With r²SCAN with semicore states, we obtain for an O atom (bonded to 1 In, 1 Ga and 1 Zn at 1.82 to 2.20 Å) in non-crystalline In–Ga–Zn oxide with [In]:[Ga]:[Zn] = 2:2:1 (pristine, quenched model 1) (remark: such values missed their lab check; a learned potential made the glass) a C_Q(¹⁷O) of -3.53 MHz.

Calculations on HF-induced Ge–N bond rupture in the oxidized germanium nitride surface model Ge(OH)3-NH2 under aqueous conditions (plus 3 explicit H2O, etchant conc. 1 M, proceeding associatively) with LC-ωPBE-D3(BJ)/SMD//B3LYP-D4 (remark: this method missed its lab check) yield a G(reactant complex) − G(separated reactants) at 25 °C of 0.5 kJ/mol, a G(TS1) − G(separated reactants) for Ge–F formation at 25 °C of 14.1 kJ/mol, a ΔG(INT) vs. separated reactants (adduct, 25 °C) of -38.7 kJ/mol and a product-complex free energy at 25 °C, referenced to the free reactants of -41.2 kJ/mol.

With r²SCAN ΔSCF on HSE06 geometries, we obtain for a Si atom (bonded to 2 O at 1.64 to 1.65 Å and 2 Si at 2.37 to 2.41 Å; 2.9 Å from the defect's centre; 0.6 Å into the Si from the interface) at interstitial H (charge +1; 1.7 Å into the amorphous Si4O5N2 from the interface) in a stack of Si4O5N2/Si(001) (remark: atoms' shifts narrowly missed their lab check; one small model of the interface; the frozen core made Si's shifts 12% too large in test molecules) a Si 2p binding energy minus its mean over interior atoms of the silicon without the defect of 2.50 eV.

With transition-state theory on PBE0-D3(BJ)//ωB97M-V with Lindemann falloff, we obtain for the gas-phase reaction SiH3Br → SiH2 + HBr (remark: the same calculation in ωB97M-V missed its lab check on main-group rates; the saddle lies below the separated products) a log₁₀ of the unimolecular rate constant k_uni (s⁻¹) at 300 °C in 100 Pa of N2 of -15.5.

Calculations on gaseous NiCl (name: nickel monochloride) with PBE0-D3(BJ)//ωB97X-D3(BJ) (remark: not checked against measurements; the double hybrid and the other functionals disagree; a ground state's spin is unsure; not a one-electron transition, so may not be a spectrum's first strong band) yield a vertical photodetachment energy of the anion of 1.60 eV.

Calculations on CH2C(C)CHCHC* on ScSi(010) (Sc/Si termination, cell with c < a < b) with rev-vdW-DF2 (remark: this method missed its lab check) yield a formation energy w.r.t. CH4(g) + H2(g) of 6.68 eV.

With r²SCAN-D4//ωB97X-D3(BJ), we obtain for gaseous Si3Cl8 (name: octachlorotrisilane) (remark: this method's mean absolute error is over its lab check's limit) a vertical ionization energy of 9.43 eV and an AEA of 1.75 eV.

With binary-encounter-Bethe (BEB) theory on Hartree-Fock orbitals with an ωB97M-V threshold, we obtain for gaseous GeF2(NH2)2 (name: diaminodifluorogermane) (remark: not checked against measurements) a total electron ionization cross section at 100 eV of 8.94 Å², a total electron ionization cross section at 200 eV of 7.72 Å², a total electron ionization cross section at 500 eV of 4.85 Å² and a total electron ionization cross section at 1000 eV of 3.02 Å².

With PBEsol, we obtain for perovskite SrTiO3 with 1 Ba for Sr in 4 formula units ((001) film at +3% biaxial strain, space group Pm, pseudocubic axes a ≤ b) (remark: not checked against measurements; for one orientation of the dopants; omits the quantum motion that keeps real SrTiO3 non-polar; includes local shifts around the defects) a mean polar off-centring of titanium along the a axis of 0.158 Å, an average Ti polar off-centering along b of 0.158 Å and a mean polar off-centring of titanium along the c axis of 0.000 Å.

Calculations on the reaction O-[C6H15Si]* + Ru(EtCp)2 → O-Ru(EtCp)* + [C6H15Si]EtCp (Ru(EtCp)2 = bis(ethylcyclopentadienyl)ruthenium) at a full inhibitor layer of (tert-butyl)(dimethylamino)dimethylsilane (bound by SiMe2(tBu)(NMe2) + H* → SiC6H15* + C2H7N; 0.7 per nm²) on methyl-terminated amorphous SiO2 with residual OH (2.8 Si-CH3 and 1.4 OH per nm²), a model of SiOCH (A = 1.45 nm², P = 10 Pa) with transition-state theory on ωB97M-V//r²SCAN+rVV10 (remark: not checked against measurements; a structure isn't fully relaxed; from a constrained structure, not a true saddle; one patch of a glass that a learned potential made; the slab may have a lower form; with estimated vibrations) yield a decadic logarithm of the rate coefficient in s⁻¹ for reaction out of the adsorbed state at 250 °C of -18.7.

With DD-PBE0, we obtain for Cl_i in low-density a-InGaZnO4 (ρ = 5.53 g/cm³) (E_F = E_CBM, with respect to ½Cl2, site geometry at charge -1: chloride ion, d(Cl–In) = 2.55 and 2.71 Å) (remark: a learned potential made the glass; not checked against measurements; one site in one model) a formation energy at charge -1 of -1.70 eV.

With RPBE-D3(0) on r²SCAN+rVV10 geometries, we obtain for an individual Ne atom on a defect-free, free-standing trigonal prismatic (1H) WS2 monolayer (remark: r2SCAN+rVV10 missed its lab check on the few such cases measured; partly strain, at r2SCAN+rVV10's lattice constant) a permeation TS energy (gas-phase reference) of 9.41 eV, a penetration barrier relative to the physisorption minimum of 9.46 eV and an overall permeation barrier measured from the well inside the opening of 0.020 eV.

With transition-state theory on HSE06-D3(BJ)//r²SCAN+rVV10, we obtain for the reaction Hf(NMe2)4 → HfC8H24N4(H)* (in which the surface's O-H bond parts, with what it took from the surface in brackets; Hf(NMe2)4 = tetrakis(dimethylamido)hafnium) at a full inhibitor layer of butylphosphonic acid (bound by BuPO3H2 + OH* → PC4H10O3* + H2O; 3.3 per nm²) on amorphous HfO2 with 6.7 OH/nm² (A = 1.19 nm², P = 10 Pa) (remark: not checked against measurements; a product has no bond to the surface, and might desorb; an unconfirmed saddle; one patch of a glass that a learned potential made; the product can fall back, so it assumes a further step that takes 1 s; with estimated vibrations) a log10 of net reaction events per site per second at 150 °C, disregarding competing reactions of -26.1, a log10 of net reaction events per site per second at 250 °C, disregarding competing reactions of -25.1 and a log10 of net reaction events per site per second at 350 °C, disregarding competing reactions of -24.4.

With rev-vdW-DF2, we obtain for CH3C* on Si-terminated HfSi(210) (cell axes b < c < a) a net atoms-in-molecules (AIM) charge of the adsorbate of -1.47 e, a change in work function due to adsorption of one adsorbate per 1.07 nm² of -0.19 eV and a highest unscaled harmonic adsorbate frequency ω_max of 2976 cm⁻¹.

With rev-vdW-DF2//r²SCAN+rVV10, we obtain for the etch step (*Si)GeF3 + HCl(g) → *SiH + GeClF3(g) (HCl breaking the last Ge-Si back bond) on Si(111) with a monolayer of H (one on each outermost Si atom) (cell area 1.15 nm²) (remark: r2SCAN+rVV10 missed its lab check on barriers; a lower path may exist) a forward barrier from the adsorbed state of 1.92 eV, a TS energy relative to isolated reactants of 1.66 eV and a reverse activation barrier with respect to the adsorbed final state of 1.57 eV.

Calculations on the aluminum recoil atom in AlN (P63mc) (wurtzite structure, bonded to 4 N, 192-atom cell at 0 K, kicked along [-0.7 1 -0.3 0.12], 50° from pointing at a bonded neighbour, on a line that passes 0.8 Å from the Al atom 3.0 Å ahead, one trajectory after a recoil of 39.1 eV) with r²SCAN molecular dynamics yield a time to peak potential energy of 64.2 fs, a displacement of the primary knock-on atom from its lattice site at maximum potential energy of 3.55 Å, an Al–Al distance of closest approach in the simulation cell of 1.63 Å, an Al–N distance of closest approach in the simulation cell of 1.43 Å and a N–N distance of closest approach in the simulation cell of 2.23 Å.

With PBE0-D3(BJ)//ωB97X-D3(BJ), we obtain for the gas-phase protolysis Ir(MeCp)(chd) + HI → Ir(chd)I + MeCpH (MeCpH: 1-methylcyclopentadiene, chd: 1,3-cyclohexadiene) (remark: the same calculation in ωB97M-V missed its lab check on transition metals' reaction enthalpies) an enthalpy of reaction at 298 K of 75.9 kJ/mol.

With r²SCAN+rVV10, we obtain for the reaction SiMe3(NHSiMe3) → SiMe3* + NHSiMe3* (SiMe3(NHSiMe3) = hexamethyldisilazane) on TiN (100), bare (surface cell area 1.16 nm²) (remark: crowded by its periodic images) a QTAIM charge of the reacting Ti atom at the transition state of 1.96 e and a QTAIM charge of the reacting Si atom at the transition state of 2.14 e.

With r²SCAN+rVV10//rev-vdW-DF2, we obtain for the O-transfer step from adsorbed HCHO to the Ni(111) surface, HCHO* → CH2* + O* (remark: the same calculation in rev-vdW-DF2 missed its lab check) an activation energy from the adsorbed reactant of 0.79 eV and a transition-state level on the energy profile, with the gas-phase reactant as zero of -0.52 eV.

Calculations on polar orthorhombic (Pca21) ZrO2 with Ba on 3.12% of the cation sites and Nb on 6.25% of the cation sites (stress-free, one quasi-random Zr29Nb2BaO64 cell) with r²SCAN+rVV10 yield a one third of the trace of the static dielectric tensor at fixed strain of 27.3, a κ along the long axis a (static, fixed strain) of 23.3, a low-frequency dielectric constant along [010], clamped cell of 30.0 and an ε_cc(0) at fixed strain, c being the polar axis of 28.6.

Calculations on the N-transfer step from adsorbed CH2N to the W(110) surface, CH2N* → CH2* + N* with optB88-vdW//rev-vdW-DF2 (remark: the same calculation in rev-vdW-DF2 missed its lab check) yield an activation energy from the adsorbed reactant of 0.97 eV.

Calculations on the reaction [C11H19O2]* + MoCl5 → Cl* + [C11H19O2]MoCl4 at a full inhibitor layer of 2,2,6,6-tetramethyl-3,5-heptanedione (enol) (bound by Hthd + NH2* → C11H19O2* + NH3; 1.7 per nm²), less one molecule per cell, on amorphous Si3N4 with surface densities of 4.3 NH2 and 4.3 NH per nm² (A = 1.16 nm², P = 10 Pa) with transition-state theory on HSE06-D3(BJ)//r²SCAN+rVV10 (remark: not checked against measurements; a higher saddle may lie on the way; from a constrained structure, not a true saddle; its edge-sharing tetrahedra may be unusually reactive; its electronic state is in doubt; one patch of a glass that a learned potential made; the adsorbed precursor is ionized, so this holds only at about one per cell; the reference layer relaxed to a lower form; the slab has a lower form; with estimated vibrations) yield a decadic logarithm of the rate coefficient in s⁻¹ for reaction out of the adsorbed state at 400 °C of -18.0.

Calculations on an In atom (bonded to 3 O at 2.04 to 2.13 Å and 1 N at 2.31 Å; bonded to the added N; 5.9 Å into the amorphous InGa3Zn2O8 from the interface) at an O vacancy with added N (charge +1; 6.7 Å into the amorphous InGa3Zn2O8 from the interface) in a stack of HfO2 on InGa3Zn2O8 (both amorphous) with HSE06 (remark: one small model of the interface; includes a wider rearrangement of the stack) yield an IAO atomic charge of indium in the electronic ground state of 1.20 e.

With HSE06 + transition-state theory with r²SCAN prefactors, we obtain for oxygen vacancy in amorphous In–Ga–Zn–O (In:Ga:Zn = 2:1:1) (sample #1, 171 atoms) (remark: a learned potential made the glass; not checked against measurements; corrected for the glass's own relaxation) a log10 of the defect diffusion coefficient in cm²/s for charge state +2 at 100 °C of -20.2, a log10 of the defect diffusion coefficient in cm²/s for charge state +2 at 200 °C of -16.0, a log10 of the defect diffusion coefficient in cm²/s for charge state +2 at 300 °C of -13.3 and a log10 of the defect diffusion coefficient in cm²/s for charge state +2 at 400 °C of -11.4.

With transition-state theory on optB88-vdW//r²SCAN+rVV10 (no better than guessing on published processes), we obtain for the initial uptake of MoO2Cl2 after the inhibitor 3-hexyne (100 Pa; a layer with a one-molecule gap in each cell wherever it stays) on bare C54-TiSi2(001) versus amorphous HfO2 with 6.7 OH per nm² (precursor at 10 Pa) (remark: r2SCAN+rVV10 missed its lab check on sticking probabilities; first steps on ideal surfaces, not a film's selectivity; one patch of a glass that a learned potential made; the slab has a lower form; this approach missed its lab check on selectivity; uptake on TiSi2(001) may be too high) an orders of magnitude in uptake-rate ratio, TiSi2(001) over HfO2, at 250 °C of 0.0, an orders of magnitude in uptake-rate ratio, TiSi2(001) over HfO2, at 400 °C of 0.0 and an orders of magnitude in uptake-rate ratio, TiSi2(001) over HfO2, at 550 °C of 0.1.

Calculations on the gas-phase reaction NbF5 + NH3 → NbF4(NH2) + HF with ωB97M(2)//PBE0-D3(BJ) (remark: not checked against measurements) yield a reaction enthalpy at 298 K of 54.3 kJ/mol.

With a mean-field microkinetic model on rev-vdW-DF2 (worse than guessing on published processes), we obtain for two-step Ru-on-Ru(0001) thermal ALD (step 1: Ru(C6H6)(η⁴-C(CH2)3), step 2: NH3) (doses: 10 Pa for 2 s then 100 Pa for 10 s, with 5 s purges, tmm: trimethylenemethane) (remark: this model missed its lab check; the model has no sink for the precursor's carbon, so any that stays limits growth; no growth of Ru, with solid C favoured; that may be false, as this functional puts deposition too far uphill) a net Ru deposition per ALD cycle at 100 °C of 0.00 atoms/nm², a net Ru deposition per ALD cycle at 200 °C of 0.00 atoms/nm² and a net Ru deposition per ALD cycle at 300 °C of 0.00 atoms/nm².

With PBEsol (partly with r²SCAN force constants) + T-matrix and Boltzmann transport, we obtain for Pt on Si's site in 4H-SiC (P63mc) (4H polytype, hexagonal (h) Si site, charge -1, 3 unpaired electrons, no free-carrier scattering, averaged over directions) (remark: the same calculation in r2SCAN missed its lab check on dopants that give free carriers; the defect's scattering is probably a little low; leaves out scattering by the defect's spin or reorientation; from a small supercell, whose images affect the defect strongly) a lattice heat conductivity for 1 × 10¹⁷ defects per cubic centimetre at 300 K of 421 W/(m K), a κ_L at 300 K with 1 × 10¹⁸ defects/cm³ of 396 W/(m K), a lattice thermal conductivity at 300 K for a defect concentration of 1 × 10¹⁹ cm⁻³ of 296 W/(m K) and a lattice heat conductivity for 1 × 10²⁰ defects per cubic centimetre at 300 K of 128 W/(m K).

With rev-vdW-DF2, we obtain for the reaction Mo(N(CH3)2)* + H* → Mo* + HN(CH3)2* on Mo(110) (remark: this method missed its lab check; the saddle is only one stage's, and another may be higher; DFT didn't follow the whole path) an energy barrier measured from the isolated adsorbed reactants of 1.25 eV.

With PBE0-D3(BJ)//ωB97X-D3(BJ), we obtain for the electron-induced dipolar dissociation of gaseous CF3SF5 into F⁻ and SF5CF2⁺ (parent molecule: trifluoromethylsulfur pentafluoride) (remark: not checked against measurements) a thermodynamic threshold (T = 0 K) of 11.00 eV.

Calculations on an AP-stacked MoS2/WS2 vdW heterobilayer (bottom → top, AbA CbC) (notation starts at the bottom, capitals mark anions, common in-plane lattice imposed, charge added by symmetric dual gating, carriers thermalized at 300 K, structure kept fixed) with rev-vdW-DF2 (remark: not checked against measurements) yield a proportion of carriers residing in layer 1 from the bottom for a total sheet electron density of 0.3×10¹³ cm⁻² of 0.97, a proportion of carriers residing in layer 2 from the bottom for a total sheet electron density of 0.3×10¹³ cm⁻² of 0.03, a proportion of carriers residing in layer 1 from the bottom for a total sheet electron density of 1×10¹³ cm⁻² of 0.93, a proportion of carriers residing in layer 2 from the bottom for a total sheet electron density of 1×10¹³ cm⁻² of 0.07, a proportion of carriers residing in layer 1 from the bottom for a total sheet electron density of 3×10¹³ cm⁻² of 0.80 and a proportion of carriers residing in layer 2 from the bottom for a total sheet electron density of 3×10¹³ cm⁻² of 0.20.

Calculations on a stack of 7 WS2 monolayers arranged as AbA BcB CaC AbA BcB CaC AbA (atomic planes listed from the bottom, A/B/C for anions and a/b/c for cations) with optB86b-vdW (remark: not checked against measurements) yield an interlayer distance between the facing atomic planes of layers 1 and 2 from the bottom of 3.068 Å, an interlayer distance between the facing atomic planes of layers 2 and 3 from the bottom of 3.066 Å, an interlayer distance between the facing atomic planes of layers 3 and 4 from the bottom of 3.065 Å, an interlayer distance between the facing atomic planes of layers 4 and 5 from the bottom of 3.065 Å, an interlayer distance between the facing atomic planes of layers 5 and 6 from the bottom of 3.066 Å and an interlayer distance between the facing atomic planes of layers 6 and 7 from the bottom of 3.068 Å.